First-principles data

| Crystal | System | Method | Closest nonbonded contact between adsorbate H and surface Ni [Å] | Largest C-F bond length change, adsorbed minus free molecule [Å] | Largest C-H bond length change, adsorbed minus free molecule [Å] |
|---|---|---|---|---|---|
| CHF<sub>3</sub> adsorbed on the clean NiAl(110) surface | molecularly adsorbed at 1.08 per nm² | r2SCAN+rVV10 | 2.99 | 0.005 | 0.002 |